| crystal | symmetry | theory | bulk elastic modulus [GPa] |
|---|---|---|---|
| Ga4AuCu3Ca2 | No. 115 | r2SCAN | 80 |
| VNb4MgO12 | No. 1 | r²SCAN+U | 109 |
| ZnRu6V5 | No. 65 | r2SCAN | 255 |
| CdCa2O2Cl2 | No. 12 | r2SCAN | 54 |
| AgCu3La4 | No. 25 | r2SCAN | 49 |
| Al3Ni2MnTi3 | No. 189 | r2SCAN | 144 |
| In3Zr5Mg | No. 193 | r2SCAN | 97 |
| Pd4Fe | No. 87 | r2SCAN | 184 |
| AuNiSb4 | No. 14 | r2SCAN | 89 |
| Bi3AgS5 | No. 12 | r2SCAN | 43 |
| Au4Ag3Pd2 | No. 12 | r2SCAN | 142 |
| Al2Mn2Ca4O11 | No. 69 | r²SCAN+U | 165 |
| AlZr4C2S | No. 187 | r2SCAN | 147 |
| LaAg2Si2 | I4/mmm | r2SCAN | 97 |
| NpRb2F8 | No. 139 | r2SCAN | 18 |
| ZrTi4In | Cmmm | r2SCAN | 100 |